ordered Sr₀.₅Ca₂.₅Zn₂ (P4/mmm), (110) face, 7.8 Å thick film; GGA-PBEsol; E_vac − E_F 3.0 eV
ZrSnS₄ (C2/m), 2D sheet, layer count 1; r2SCAN+rVV10; electron effective mass 0.87 mₑ